Relaxed structures from a DFT study of Ni substituting for Cu at the coincidence interface of Al-terminated θ-CuAl2(001) with O-terminated α-quartz SiO2(0001)

They can include metastable forms and reference structures, such as a clean host or a free molecule. Learned potentials proposed many of the starting structures, and made any amorphous part.

A periodic cell (Al60Cu29NiO60Si25), relaxed in r2SCAN with the first 33 atoms held:
175
Lattice="6.0007 6.0007 0 -12.0015 6.0007 0 0.1169 0.6609 22.6178" pbc="T T T"
Al 0.619 3.66 0.053
Al -5.55 5.508 0.087
Al 3.239 3.536 0.199
Al -7.924 4.222 0.271
Cu -5.971 8.107 0.367
Cu 0.267 1.267 0.821
Al 4.254 6.035 0.824
Al -0.19 6.169 0.822
Cu -5.81 2.96 0.87
Al -7.875 6.956 1.012
Cu -3.74 4.125 1.244
Al -4.161 9.247 1.242
Si 0.973 8.276 19.82
Si -8.948 5.575 20.029
Si -3.844 6.82 20.084
Si -0.735 3.488 20.204
Si -7.188 10.127 20.227
O -0.461 8.734 20.315
O -10.153 6.341 20.795
O -2.442 6.659 20.939
O -5.091 6.608 21.023
O 2.003 7.923 21.016
O -8.457 9.69 21.11
O -2.273 10.514 21.092
O 0.512 3.317 21.195
O -2.027 3.926 21.155
Al -1.923 8.589 21.187
O -5.868 10.186 21.176
Cu -9.641 8.009 22.038
Al -5.25 11.638 22.083
Al -3.192 2.905 22.272
Al -2.028 5.475 22.258
Cu 2.129 6.307 22.436
Cu -2.003 7.806 1.085
Cu -9.869 5.68 1.412
Cu -1.137 3.606 1.753
Cu -4.196 6.748 1.762
Cu 1.94 7.036 1.809
Cu -7.156 9.69 1.962
Al -2.222 5.664 2.869
Al 0.861 4.792 2.984
Al -5.187 4.764 3.099
Al -6.125 7.689 3.112
Al -0.2 7.709 3.112
Al -0.251 1.646 3.162
Al 2.757 2.851 3.234
Al -3.177 2.843 3.26
Al -8.069 5.738 3.291
Al -2.998 8.56 3.338
Al 3.823 5.635 3.35
Al -5.038 10.504 3.39
Cu -7.081 3.719 4.227
Cu -1.091 3.749 4.25
Cu -10.174 6.696 4.162
Cu -4.135 6.677 4.348
Cu 1.847 6.738 4.276
Cu -7.13 9.671 4.438
Al -2.051 1.689 5.487
Al 0.941 2.702 5.483
Al -5.043 2.789 5.454
Al -3.112 4.701 5.487
Al -0.121 5.74 5.466
Al -6.153 5.773 5.491
Al -8.137 7.661 5.524
Al -3.186 10.612 5.504
Al 2.774 4.622 5.64
Al -2.046 7.579 5.586
Al -5.111 8.714 5.615
Al -6.207 11.762 5.565
Cu -1.048 3.726 6.645
Cu -1.1 9.687 6.58
Cu -10.133 6.654 6.68
Cu 1.934 6.73 6.702
Cu -4.127 6.716 6.795
Cu -7.198 9.695 6.881
Al -7.941 5.802 7.663
Al -3.089 2.784 7.791
Al -5.038 4.675 7.833
Al -0.098 7.587 7.764
Al -2.139 5.712 7.936
Al -3.127 8.706 7.93
Al -5.141 10.593 7.876
Al -0.053 1.683 7.981
Al 0.92 4.866 8.018
Al 3.904 5.816 8.008
Al -9.254 8.689 8.03
Al -6.089 7.766 8.074
Cu -0.995 9.569 8.876
Cu -1.134 3.737 9.007
Cu -10.047 6.397 9.096
Ni 2.037 7.028 9.17
Cu -4.118 6.774 9.373
Cu -7.238 9.749 9.418
Al -8.599 4.702 10.096
Al -7.979 7.299 10.076
Al -5.979 5.346 10.273
Al 0.558 8.454 10.304
Al -2.13 7.93 10.414
Al -2.473 2.442 10.532
Al 0.659 3.989 10.533
Al -5.579 11.101 10.594
Al 3.246 5.666 10.716
Al -1.778 5.284 10.815
Al -5.598 8.152 10.87
Al -10.449 7.737 11.046
O -5.37 3.936 11.512
O -2.502 9.539 11.546
O -2.802 3.964 11.716
O 4.072 7.124 11.747
O -4.983 9.729 11.716
O -0.272 4.988 11.842
O -8.811 7.579 11.795
O -11.47 6.451 11.901
O 2.228 5.266 12.095
O -6.3 7.661 12.44
Si -4.171 4.157 12.606
Si -3.666 9.559 12.685
Si -0.743 0.858 12.85
Si 0.876 5.433 12.927
Si -7.767 7.846 13.026
O -4.3 5.644 13.197
O -3.537 8.155 13.444
O 0.468 6.89 13.517
O -0.434 2.21 13.639
O -8.091 9.318 13.611
O -3.624 10.8 13.691
O -4.2 3.089 13.809
O 5.047 5.641 13.869
O 0.947 4.385 14.157
O -8.042 6.815 14.232
Si -3.861 6.793 14.244
Si 1.068 7.904 14.638
Si -7.419 10.314 14.675
Si 0.042 3.226 14.806
Si -8.821 5.574 14.868
O -2.517 6.265 14.972
O -5.01 7.111 15.326
O -1.273 3.917 15.412
O -6.196 9.514 15.392
O -7.753 4.542 15.467
O 2.148 7.07 15.49
O -0.071 8.531 15.6
O 3.541 4.788 15.797
O 0.886 2.422 15.903
O -9.876 6.087 15.972
Si -2.016 5.185 16.074
Si -5.681 8.243 16.267
Si 2.702 5.953 16.529
Si -0.886 9.633 16.469
O -3.298 4.523 16.786
Si -10.502 7.286 16.87
O -1.015 5.985 17.055
O -6.872 7.483 17.055
O -5.868 4.582 17.286
O 1.483 5.178 17.267
O -4.563 8.81 17.288
O 3.675 6.774 17.514
O -1.938 8.929 17.492
O -11.693 6.669 17.765
O -9.347 7.961 17.786
Si -4.396 4.644 17.954
Si 0.197 5.716 18.102
Si -3.347 9.226 18.233
Si -7.824 7.796 18.335
Si 4.901 6.802 18.56
O -4.058 6.056 18.683
O -3.462 10.753 18.72
O 0.733 7.046 18.798
O -4.257 3.45 18.999
O -7.142 9.113 18.962
O -0.394 4.671 19.162
O -1.133 2.187 19.366
O -7.849 6.627 19.458
O 4.685 5.618 19.611
O -3.411 8.388 19.665

A slab (Al60Cu29NiO60Si25, net moment 1.7 μB), relaxed in r2SCAN with the first 33 atoms held:
175
Lattice="6.0007 6.0007 0 -12.0015 6.0007 0 0 0 34.44" pbc="T T F"
Si 0.973 8.276 14.96
Si -8.948 5.575 15.169
Si -3.844 6.82 15.224
Si -0.735 3.488 15.343
Si -7.188 10.127 15.366
O -0.461 8.734 15.455
O -10.153 6.341 15.935
O -2.442 6.659 16.078
O 3.544 3.689 16.25
O -8.274 4.513 16.232
O -5.091 6.608 16.162
O 2.003 7.923 16.155
O 0.512 3.317 16.334
O -2.027 3.926 16.295
Al -1.923 8.589 16.326
O -5.868 10.186 16.315
Al -11.251 5.637 17.222
Cu -9.641 8.009 17.177
Al -3.192 2.905 17.411
Al -2.028 5.475 17.397
Cu 2.129 6.307 17.576
Al 0.736 4.32 17.81
Al -5.433 6.169 17.845
Al 3.356 4.197 17.956
Al -7.807 4.883 18.028
Cu -5.854 8.768 18.124
Cu 0.384 1.928 18.578
Cu -5.693 3.621 18.627
Al 4.371 6.695 18.581
Al -0.073 6.829 18.58
Al -7.758 7.617 18.769
Cu -3.624 4.786 19.001
Al -4.044 9.908 18.999
O -8.614 7.804 6.537
O -3.506 9.714 6.499
O -0.251 0.689 6.575
O -3.266 3.975 6.569
O 1.532 5.705 6.671
O -10.899 6.516 7.413
O -6.27 7.829 7.605
O -2.168 4.125 7.744
O 2.663 5.832 7.813
Si -4.078 9.252 7.903
Si -7.911 7.767 7.986
Si -3.748 4.03 8.113
O -5.755 9.1 8.078
Si -0.339 0.579 8.185
Si 1.136 5.423 8.213
O -3.462 7.803 8.327
O -4.453 5.329 8.739
O -4.342 2.747 8.842
O 0.853 3.965 8.789
O -8.241 6.418 8.811
O 5.194 5.303 8.984
O -8.242 8.996 8.996
O -0.686 1.846 9.101
O 0.288 6.516 9.055
O -3.823 10.293 9.145
Si -3.896 6.704 9.399
Si -0.031 3.113 9.836
Si -7.516 10.151 9.837
Si -8.955 5.436 9.856
Si 0.896 7.78 9.876
O -2.595 6.331 10.291
O -1.213 4.039 10.403
O -5.057 7.264 10.376
O -0.261 8.588 10.65
O -7.796 4.748 10.749
O 3.325 4.897 10.691
O -9.933 6.252 10.874
O 1.949 7.183 10.942
O -6.458 9.52 10.895
O 0.881 2.593 11.071
Si -1.938 5.209 11.224
Si -5.687 8.237 11.475
Si -6.907 3.724 11.588
Si 2.693 5.964 11.697
Si -10.466 7.373 11.902
O -3.104 4.443 12.047
O -0.881 5.972 12.179
O -5.738 4.554 12.345
O -6.723 7.333 12.34
O -4.51 8.784 12.451
O 1.608 5.116 12.574
O 3.806 6.693 12.606
O -1.876 9.014 12.703
O -9.252 7.947 12.829
O 0.415 0.74 12.904
Si -4.312 4.619 13.085
Si 0.268 5.689 13.272
Si -3.317 9.238 13.383
Si -7.78 7.762 13.474
Si -1.005 0.797 13.672
O -4.026 6.044 13.836
O -9.486 4.76 13.883
O 0.761 7.034 13.977
O -7.145 9.104 14.12
O -4.252 3.468 14.193
O -0.401 4.702 14.352
O -1.113 2.177 14.514
O -7.861 6.651 14.662
O 4.766 5.63 14.765
O -3.392 8.397 14.838
Cu -1.885 8.472 18.867
Cu -9.755 6.349 19.196
Cu -1.037 4.273 19.512
Cu -4.091 7.399 19.54
Cu 2.036 7.692 19.587
Cu -7.027 10.353 19.695
Al -2.122 6.314 20.625
Al 0.941 5.439 20.758
Al -0.205 2.288 20.892
Al 2.866 3.504 20.912
Al -5.124 5.415 20.865
Al -6.022 8.333 20.851
Al -0.107 8.399 20.877
Al -3.111 3.506 21.031
Al 3.892 6.298 21.073
Al -7.952 6.361 21.06
Al -2.882 9.218 21.112
Al -4.905 11.151 21.141
Cu -10.086 7.37 21.867
Cu -1.027 4.396 22.004
Cu 1.91 7.402 22.04
Cu -6.995 4.366 22.108
Cu -4.045 7.32 22.098
Cu -7.022 10.317 22.119
Al 1.007 3.387 23.17
Al -3.052 5.334 23.249
Al -0.076 6.395 23.232
Al -8.031 8.297 23.218
Al -0.107 0.406 23.25
Al -2.007 2.322 23.265
Al -4.991 3.435 23.305
Al -9.073 5.283 23.305
Al 2.883 5.277 23.331
Al -6.078 6.401 23.329
Al -4.994 9.364 23.334
Al -1.968 8.288 23.404
Cu -1.016 4.344 24.422
Cu -10.058 7.343 24.373
Cu -7.034 4.365 24.549
Cu -4.041 7.342 24.521
Cu 1.964 7.357 24.452
Cu -7.044 10.331 24.511
Al -0.062 2.268 25.58
Al 2.878 3.35 25.623
Al -3.078 3.409 25.625
Al 1.015 5.297 25.609
Al -8.037 6.448 25.639
Al -1.965 6.378 25.636
Al -4.984 11.337 25.637
Al -4.99 5.307 25.711
Al 4.003 6.388 25.653
Al -6.096 8.313 25.706
Al -0.067 8.296 25.679
Al -3.098 9.414 25.717
Ni -10.063 7.358 26.836
Cu -1.025 4.317 26.872
Cu 1.974 7.346 26.923
Cu -7.047 4.349 27.006
Cu -4.048 7.358 26.991
Cu -7.057 10.358 26.962
Al 1.024 3.329 27.844
Al -0.032 0.446 27.859
Al -1.933 2.249 27.856
Al -4.904 3.452 27.893
Al 2.817 5.231 27.867
Al -3.057 5.268 27.897
Al -9.149 5.4 27.884
Al -0.037 6.309 27.927
Al -6.211 6.509 27.89
Al -1.88 8.174 27.877
Al -8.118 8.293 27.891
Al -4.931 9.497 27.907

A slab (Al60Cu29NiO60Si25, net moment 1.7 μB), relaxed in r2SCAN with the first 33 atoms held:
175
Lattice="6.0007 6.0007 0 -12.0015 6.0007 0 0 0 34.44" pbc="T T F"
Si 0.973 8.276 14.96
Si -8.948 5.575 15.169
Si -3.844 6.82 15.224
Si -0.735 3.488 15.343
Si -7.188 10.127 15.366
O -0.461 8.734 15.455
O -10.153 6.341 15.935
O -2.442 6.659 16.078
O 3.544 3.689 16.25
O -8.274 4.513 16.232
O -5.091 6.608 16.162
O 2.003 7.923 16.155
O 0.512 3.317 16.334
O -2.027 3.926 16.295
Al -1.923 8.589 16.326
O -5.868 10.186 16.315
Al -11.251 5.637 17.222
Cu -9.641 8.009 17.177
Al -3.192 2.905 17.411
Al -2.028 5.475 17.397
Cu 2.129 6.307 17.576
Al 0.736 4.32 17.81
Al -5.433 6.169 17.845
Al 3.356 4.197 17.956
Al -7.807 4.883 18.028
Cu -5.854 8.768 18.124
Cu 0.384 1.928 18.578
Cu -5.693 3.621 18.627
Al 4.371 6.695 18.581
Al -0.073 6.829 18.58
Al -7.758 7.617 18.769
Cu -3.624 4.786 19.001
Al -4.044 9.908 18.999
O -8.613 7.803 6.537
O -3.506 9.714 6.498
O -0.251 0.688 6.575
O -3.266 3.975 6.569
O 1.535 5.705 6.671
O -10.898 6.517 7.414
O -6.27 7.83 7.605
O -2.167 4.126 7.744
O 2.665 5.832 7.815
Si -4.077 9.252 7.903
Si -7.911 7.768 7.986
Si -3.748 4.031 8.113
O -5.754 9.101 8.078
Si -0.338 0.579 8.185
Si 1.137 5.423 8.214
O -3.461 7.804 8.327
O -4.452 5.329 8.739
O -4.341 2.747 8.842
O 0.854 3.966 8.789
O -8.24 6.419 8.812
O 5.196 5.304 8.986
O -8.242 8.997 8.995
O -0.686 1.846 9.101
O 0.288 6.516 9.056
O -3.822 10.293 9.145
Si -3.896 6.704 9.399
Si -0.03 3.113 9.836
Si -7.515 10.152 9.837
Si -8.954 5.436 9.856
Si 0.896 7.781 9.876
O -2.595 6.331 10.291
O -1.213 4.039 10.403
O -5.058 7.265 10.376
O -0.262 8.588 10.649
O -7.796 4.748 10.75
O 3.324 4.898 10.69
O -9.934 6.252 10.874
O 1.949 7.184 10.942
O -6.459 9.519 10.896
O 0.881 2.593 11.071
Si -1.938 5.209 11.224
Si -5.687 8.237 11.476
Si -6.907 3.725 11.587
Si 2.694 5.965 11.696
Si -10.466 7.373 11.902
O -3.103 4.443 12.048
O -0.881 5.972 12.179
O -5.738 4.554 12.345
O -6.722 7.332 12.34
O -4.51 8.785 12.451
O 1.608 5.116 12.573
O 3.807 6.693 12.605
O -1.876 9.014 12.703
O -9.251 7.947 12.828
O 0.416 0.74 12.905
Si -4.312 4.619 13.085
Si 0.268 5.689 13.272
Si -3.317 9.238 13.383
Si -7.78 7.762 13.474
Si -1.005 0.797 13.673
O -4.026 6.044 13.836
O -9.486 4.76 13.883
O 0.761 7.034 13.977
O -7.145 9.104 14.12
O -4.252 3.468 14.193
O -0.401 4.702 14.352
O -1.113 2.177 14.515
O -7.861 6.651 14.662
O 4.766 5.63 14.765
O -3.393 8.397 14.838
Cu -1.884 8.473 18.864
Cu -9.755 6.348 19.191
Cu -1.033 4.263 19.515
Cu -4.087 7.399 19.533
Cu 2.037 7.69 19.589
Cu -7.026 10.357 19.696
Al -2.114 6.311 20.619
Al 0.948 5.432 20.755
Al -6.021 8.336 20.839
Al -0.186 2.287 20.903
Al 2.871 3.494 20.925
Al -5.128 5.406 20.853
Al -0.106 8.39 20.88
Al -3.106 3.503 21.035
Al 3.901 6.296 21.075
Al -7.961 6.371 21.069
Al -2.88 9.227 21.104
Al -4.902 11.165 21.147
Cu -10.084 7.372 21.906
Cu -1.016 4.388 22.009
Cu 1.92 7.395 22.042
Cu -6.995 4.366 22.099
Cu -4.044 7.318 22.068
Cu -7.02 10.316 22.123
Al 1.008 3.379 23.211
Al -3.044 5.329 23.227
Al -0.066 6.383 23.233
Al -8.038 8.295 23.249
Al -0.093 0.406 23.281
Al -2.002 2.318 23.271
Al -4.989 3.428 23.303
Al -9.071 5.294 23.326
Al 2.884 5.273 23.334
Al -6.084 6.399 23.301
Al -4.987 9.366 23.309
Al -1.946 8.284 23.373
Cu -1.027 4.357 24.434
Cu -10.054 7.341 24.445
Cu -7.027 4.356 24.541
Cu -4.037 7.337 24.457
Cu 1.964 7.352 24.457
Cu -7.035 10.32 24.51
Al -0.086 2.299 25.614
Al -3.08 3.41 25.625
Al 1.011 5.302 25.634
Al -1.999 6.406 25.629
Al 2.905 3.365 25.661
Al -4.966 5.316 25.674
Al -8.007 6.403 25.674
Al 4.009 6.389 25.651
Al -6.07 8.267 25.67
Al -0.068 8.3 25.683
Al -3.109 9.374 25.683
Al -4.993 11.294 25.662
Cu -1.041 4.349 26.894
Cu -10.055 7.339 26.945
Ni -4.039 7.338 26.88
Cu 1.971 7.348 26.928
Cu -7.033 4.34 26.997
Cu -7.038 10.334 26.956
Al -0.136 0.423 27.884
Al -1.958 2.291 27.872
Al 1.018 3.431 27.883
Al -4.886 3.463 27.89
Al -9.163 5.233 27.9
Al 2.864 5.255 27.884
Al -3.105 5.356 27.871
Al -0.102 6.404 27.9
Al -6.051 6.467 27.875
Al -2.018 8.201 27.868
Al -7.97 8.251 27.909
Al -4.938 9.329 27.888
